1. La₃Ag₂N (Cmmm): r2SCAN meta-GGA electric field gradient (EFG) V_zz at silver nuclei -13.4 ×10²¹ V/m², Ag-site field-gradient asymmetry parameter 0.79, electric field gradient (EFG) V_zz at nitrogen nuclei -1.73 ×10²¹ V/m², N-site field-gradient asymmetry parameter 0.27, absolute value of eQV_zz/h at the nitrogen nucleus 0.855 MHz, frequency of the uppermost N NQR line 0.699 MHz
2. Zr₄MoC₅ (R3̄m): r2SCAN meta-GGA electric field gradient (EFG) V_zz at molybdenum nuclei -8.11 ×10²¹ V/m², Mo-site field-gradient asymmetry parameter 0.00, absolute value of eQV_zz/h at the molybdenum nucleus 4.32 MHz, frequency of the uppermost Mo NQR line 1.29 MHz
3. CaIrGeSi₂ (I4mm): r2SCAN meta-GGA electric field gradient (EFG) V_zz at calcium nuclei 0.72 ×10²¹ V/m², Ca-site field-gradient asymmetry parameter 0.00, absolute value of eQV_zz/h at the calcium nucleus 0.707 MHz, frequency of the uppermost Ca NQR line 0.151 MHz, electric field gradient (EFG) V_zz at germanium nuclei -9.61 ×10²¹ V/m², Ge-site field-gradient asymmetry parameter 0.00
4. VCr3Pt12 (P4/mmm): r2SCAN meta-GGA electric field gradient (EFG) V_zz at vanadium nuclei -1.48 ×10²¹ V/m², V-site field-gradient asymmetry parameter 0.00, absolute value of eQV_zz/h at the vanadium nucleus 1.86 MHz, frequency of the uppermost V NQR line 0.398 MHz
5. RhZnAl₂ (I4̄m2): r2SCAN meta-GGA electric field gradient (EFG) V_zz at rhodium nuclei -1.57 ×10²¹ V/m², Rh-site field-gradient asymmetry parameter 0.00, electric field gradient (EFG) V_zz at zinc nuclei -1.29 ×10²¹ V/m², Zn-site field-gradient asymmetry parameter 0.00, absolute value of eQV_zz/h at the zinc nucleus 3.79 MHz, frequency of the uppermost Zn NQR line 1.14 MHz
6. RbSnSeS₂ (P1̄): r²SCAN+rVV10 electric field gradient (EFG) V_zz at selenium nuclei -27.3 ×10²¹ V/m², Se-site field-gradient asymmetry parameter 0.84
7. Rb₂AgICl₄ (C2/c): r²SCAN+rVV10 electric field gradient (EFG) V_zz at silver nuclei -17.4 ×10²¹ V/m², Ag-site field-gradient asymmetry parameter 0.08, electric field gradient (EFG) V_zz at iodine nuclei 191 ×10²¹ V/m², I-site field-gradient asymmetry parameter 0.02, absolute value of eQV_zz/h at the iodine nucleus 3174 MHz, frequency of the uppermost I NQR line 952 MHz
8. Tl₂MnF₅·H₂O (Cmcm): r²SCAN+U+rVV10 electric field gradient (EFG) V_zz at oxygen nuclei -12.4 ×10²¹ V/m², O-site field-gradient asymmetry parameter 0.91, absolute value of eQV_zz/h at the oxygen nucleus 7.67 MHz, frequency of the uppermost O NQR line 2.06 MHz, electric field gradient (EFG) V_zz at hydrogen nuclei 3.50 ×10²¹ V/m², H-site field-gradient asymmetry parameter 0.11
9. AgTeO₄ (P2/m): r²SCAN+rVV10 electric field gradient (EFG) V_zz at silver nuclei -9.45 ×10²¹ V/m², Ag-site field-gradient asymmetry parameter 0.37, electric field gradient (EFG) V_zz at tellurium nuclei -14.2 ×10²¹ V/m², Te-site field-gradient asymmetry parameter 0.92
10. calcium tellurate (CaTeO₄) (P2/c): r2SCAN meta-GGA electric field gradient (EFG) V_zz at calcium nuclei -2.96 ×10²¹ V/m², Ca-site field-gradient asymmetry parameter 0.77, absolute value of eQV_zz/h at the calcium nucleus 2.92 MHz, frequency of the uppermost Ca NQR line 0.587 MHz, electric field gradient (EFG) V_zz at tellurium nuclei 13.1 ×10²¹ V/m², Te-site field-gradient asymmetry parameter 0.86
11. Pd₇InGe₂ (I4/mmm): r2SCAN meta-GGA electric field gradient (EFG) V_zz at indium nuclei -0.87 ×10²¹ V/m², In-site field-gradient asymmetry parameter 0.00, absolute value of eQV_zz/h at the indium nucleus 16.3 MHz, frequency of the uppermost In NQR line 2.72 MHz, electric field gradient (EFG) V_zz at germanium nuclei -0.50 ×10²¹ V/m², Ge-site field-gradient asymmetry parameter 0.00
12. CdSnSBr₂ (Cmcm): r²SCAN+rVV10 electric field gradient (EFG) V_zz at cadmium nuclei -10.1 ×10²¹ V/m², Cd-site field-gradient asymmetry parameter 0.03, electric field gradient (EFG) V_zz at tin nuclei 16.1 ×10²¹ V/m², Sn-site field-gradient asymmetry parameter 0.60, electric field gradient (EFG) V_zz at sulfur nuclei 1.28 ×10²¹ V/m², S-site field-gradient asymmetry parameter 0.35
13. La4Si2O7Se3 (I41/amd): r2SCAN meta-GGA electric field gradient (EFG) V_zz at silicon nuclei -2.73 ×10²¹ V/m², Si-site field-gradient asymmetry parameter 0.90
14. BaYCu2O5 (P4/mmm): r2SCAN meta-GGA electric field gradient (EFG) V_zz at barium nuclei 10.9 ×10²¹ V/m², Ba-site field-gradient asymmetry parameter 0.00, absolute value of eQV_zz/h at the barium nucleus 62.0 MHz, frequency of the uppermost Ba NQR line 31.0 MHz, electric field gradient (EFG) V_zz at yttrium nuclei -1.73 ×10²¹ V/m², Y-site field-gradient asymmetry parameter 0.00
15. Pd₈GeBi₂ (Immm): r2SCAN meta-GGA electric field gradient (EFG) V_zz at germanium nuclei 9.12 ×10²¹ V/m², Ge-site field-gradient asymmetry parameter 0.22, absolute value of eQV_zz/h at the germanium nucleus 43.2 MHz, frequency of the uppermost Ge NQR line 7.18 MHz, electric field gradient (EFG) V_zz at bismuth nuclei -22.5 ×10²¹ V/m², Bi-site field-gradient asymmetry parameter 0.36
16. V6MoCr5 (Cmmm): r2SCAN meta-GGA electric field gradient (EFG) V_zz at molybdenum nuclei 1.43 ×10²¹ V/m², Mo-site field-gradient asymmetry parameter 0.02, absolute value of eQV_zz/h at the molybdenum nucleus 0.758 MHz, frequency of the uppermost Mo NQR line 0.227 MHz
17. NaB3O5 (Pna21): r2SCAN meta-GGA electric field gradient (EFG) V_zz at sodium nuclei -1.18 ×10²¹ V/m², Na-site field-gradient asymmetry parameter 0.76, absolute value of eQV_zz/h at the sodium nucleus 2.97 MHz, frequency of the uppermost Na NQR line 1.62 MHz
18. Au3InGaSn (P21/m): r2SCAN meta-GGA electric field gradient (EFG) V_zz at indium nuclei 4.77 ×10²¹ V/m², In-site field-gradient asymmetry parameter 0.78, absolute value of eQV_zz/h at the indium nucleus 89.0 MHz, frequency of the uppermost In NQR line 14.1 MHz, electric field gradient (EFG) V_zz at gallium nuclei -3.05 ×10²¹ V/m², Ga-site field-gradient asymmetry parameter 0.68
19. Ag₂TiV₂Se₆ (C2/m): r2SCAN meta-GGA electric field gradient (EFG) V_zz at vanadium nuclei -2.84 ×10²¹ V/m², V-site field-gradient asymmetry parameter 0.08, absolute value of eQV_zz/h at the vanadium nucleus 3.57 MHz, frequency of the uppermost V NQR line 0.764 MHz
20. HfTe (P-6m2): r2SCAN meta-GGA electric field gradient (EFG) V_zz at hafnium nuclei 3.47 ×10²¹ V/m², Hf-site field-gradient asymmetry parameter 0.00, absolute value of eQV_zz/h at the hafnium nucleus 282 MHz, frequency of the uppermost Hf NQR line 60.5 MHz, electric field gradient (EFG) V_zz at tellurium nuclei 4.90 ×10²¹ V/m², Te-site field-gradient asymmetry parameter 0.00
21. Ni₄Al (I4/m): r2SCAN meta-GGA electric field gradient (EFG) V_zz at nickel nuclei -1.55 ×10²¹ V/m², Ni-site field-gradient asymmetry parameter 0.29, absolute value of eQV_zz/h at the nickel nucleus 6.07 MHz, frequency of the uppermost Ni NQR line 3.08 MHz, electric field gradient (EFG) V_zz at aluminum nuclei 0.21 ×10²¹ V/m², Al-site field-gradient asymmetry parameter 0.00
22. YCu₄Al₈ (I4/mmm): r2SCAN meta-GGA electric field gradient (EFG) V_zz at copper nuclei -2.08 ×10²¹ V/m², Cu-site field-gradient asymmetry parameter 0.61, absolute value of eQV_zz/h at the copper nucleus 11.1 MHz, frequency of the uppermost Cu NQR line 5.87 MHz
23. LiCu₃MnS₄ (P4̄3m): r2SCAN meta-GGA electric field gradient (EFG) V_zz at sulfur nuclei -1.05 ×10²¹ V/m², S-site field-gradient asymmetry parameter 0.00, absolute value of eQV_zz/h at the sulfur nucleus 1.76 MHz, frequency of the uppermost S NQR line 0.878 MHz
24. CaAu₄Sb (F4̄3m): r2SCAN meta-GGA electric field gradient (EFG) V_zz at calcium nuclei 0.00 ×10²¹ V/m², electric field gradient (EFG) V_zz at antimony nuclei 0.00 ×10²¹ V/m²
25. PbAcO2F (P21/m): r2SCAN meta-GGA electric field gradient (EFG) V_zz at lead nuclei -19.8 ×10²¹ V/m², Pb-site field-gradient asymmetry parameter 0.23, electric field gradient (EFG) V_zz at actinium nuclei 19.6 ×10²¹ V/m², Ac-site field-gradient asymmetry parameter 0.15, electric field gradient (EFG) V_zz at fluorine nuclei -0.46 ×10²¹ V/m², F-site field-gradient asymmetry parameter 0.09
26. Cu₃AgZn₂ (C2/m): r2SCAN meta-GGA electric field gradient (EFG) V_zz at silver nuclei -3.38 ×10²¹ V/m², Ag-site field-gradient asymmetry parameter 0.93
27. Rb₅ClF₄ (C2/m): r²SCAN+rVV10 electric field gradient (EFG) V_zz at chlorine nuclei 1.13 ×10²¹ V/m², Cl-site field-gradient asymmetry parameter 0.62, absolute value of eQV_zz/h at the chlorine nucleus 2.23 MHz, frequency of the uppermost Cl NQR line 1.18 MHz
28. SrTe₂F₁₁ (Ibam): r2SCAN meta-GGA electric field gradient (EFG) V_zz at strontium nuclei 3.65 ×10²¹ V/m², Sr-site field-gradient asymmetry parameter 0.54, absolute value of eQV_zz/h at the strontium nucleus 26.9 MHz, frequency of the uppermost Sr NQR line 4.37 MHz, electric field gradient (EFG) V_zz at tellurium nuclei -27.0 ×10²¹ V/m², Te-site field-gradient asymmetry parameter 0.06
29. CaLaAu₄ (I4̄m2): r2SCAN meta-GGA electric field gradient (EFG) V_zz at calcium nuclei 1.94 ×10²¹ V/m², Ca-site field-gradient asymmetry parameter 0.00, absolute value of eQV_zz/h at the calcium nucleus 1.92 MHz, frequency of the uppermost Ca NQR line 0.411 MHz, electric field gradient (EFG) V_zz at lanthanum nuclei 4.03 ×10²¹ V/m², La-site field-gradient asymmetry parameter 0.00
30. Ni6ZnP3 (Cmc21): r2SCAN meta-GGA electric field gradient (EFG) V_zz at zinc nuclei 2.63 ×10²¹ V/m², Zn-site field-gradient asymmetry parameter 0.87, absolute value of eQV_zz/h at the zinc nucleus 7.75 MHz, frequency of the uppermost Zn NQR line 2.09 MHz
31. C12H16Cl2CuN4O2 (P-1): r²SCAN+rVV10 electric field gradient (EFG) V_zz at copper nuclei -9.86 ×10²¹ V/m², Cu-site field-gradient asymmetry parameter 0.14, absolute value of eQV_zz/h at the copper nucleus 52.4 MHz, frequency of the uppermost Cu NQR line 26.3 MHz, electric field gradient (EFG) V_zz at oxygen nuclei 16.3 ×10²¹ V/m², O-site field-gradient asymmetry parameter 0.57
32. CsKTcO₄ (P2₁/m): r2SCAN meta-GGA electric field gradient (EFG) V_zz at cesium nuclei -3.39 ×10²¹ V/m², Cs-site field-gradient asymmetry parameter 0.04, absolute value of eQV_zz/h at the cesium nucleus 0.281 MHz, frequency of the uppermost Cs NQR line 0.060 MHz, electric field gradient (EFG) V_zz at potassium nuclei -0.91 ×10²¹ V/m², K-site field-gradient asymmetry parameter 0.44